Computed values

Formula & Space group & Case & Functional & Remark & Result \\
\hline
trigonal NbTiSr$_{2}$Se$_{6}$ & P$\bar{3}$m1 & - & PBEsol & - & formation energy per atom -1.31 eV atom⁻¹ \\
tetragonal ordered CuIn$_{0.5}$Al$_{0.5}$Se$_{2}$ & I$\bar{4}$ & under uniaxial strain of -1.5% in the [100] direction & PBEsol & doubtful: the gap is so narrow that the bands may be inverted & CBM effective mass 0.04 m₀ \\